First-principles data

r2SCAN+rVV10 run on low-cristobalite SiO₂(101) with 4.9 single silanol groups per square nanometre, reaction OH* + CF3COOH → O2CCF3* + H2O (surface group's replacement), 1.63 nm² cell (remark: the saddle covers only a later part of the step) finished: H-O distance at the transition state (a bond that the reaction forms) = 0.97 Å, Si-O distance at the transition state (a bond that the reaction forms) = 1.71 Å, O-H distance at the transition state (a bond that the reaction breaks) = 2.64 Å, Si-O distance at the transition state (a bond that the reaction breaks) = 2.27 Å, lower bound on the transition state's imaginary frequency = 72 cm-1
r2SCAN+rVV10 run on amorphous HfO₂ surface bearing 6.7 OH groups per nm², reaction C6H11O* + H2 → C6H12O + H* at a full inhibitor layer of 3-hexyne (bound by hexyne + H* → C6H11*; 2.5 per nm²), 1.19 nm² cell (remark: one patch of a glass that a learned potential made; the reference surface relaxed to a lower form) finished: H-O distance at the transition state (a bond that the reaction forms) = 1.57 Å, H-Hf distance at the transition state (a bond that the reaction forms) = 2.14 Å, H-H distance at the transition state (a bond that the reaction breaks) = 0.83 Å, O-Hf distance at the transition state (a bond that the reaction breaks) = 3.29 Å, lower bound on the transition state's imaginary frequency = 228 cm-1, zero-point correction to the transition-state energy (relative to the separated reactants) = 0.08 eV
r2SCAN+rVV10 run on amorphous Al₂O₃ surface bearing 7.2 OH groups per nm², reaction Hthd → thd* + H* (by O-H scission; Hthd = 2,2,6,6-tetramethyl-3,5-heptanedione (enol)), 2.22 nm² cell (remark: one patch of a glass that a learned potential made; the slab has a lower form) finished: H-O distance at the transition state (a bond that the reaction forms) = 1.22 Å, O-Al distance at the transition state (a bond that the reaction forms) = 2.02 Å, O-H distance at the transition state (a bond that the reaction breaks) = 1.17 Å, lower bound on the transition state's imaginary frequency = 158 cm-1
r2SCAN+rVV10 run on Cu2O(100) with 5.6 bridging OH per nm² (a model of copper's native oxide), reaction O-H* + Hf(NO3)4 → O-Hf(NO3)3* + HNO3, 1.43 nm² cell finished: H-O distance at the transition state (a bond that the reaction forms) = 1.10 Å, Hf-O distance at the transition state (a bond that the reaction forms) = 2.00 Å, O-H distance at the transition state (a bond that the reaction breaks) = 1.36 Å, Hf-O distance at the transition state (a bond that the reaction breaks, shorter of two) = 2.26 Å, Hf-O distance at the transition state (a bond that the reaction breaks, longer of two) = 3.36 Å, lower bound on the transition state's imaginary frequency = 28 cm-1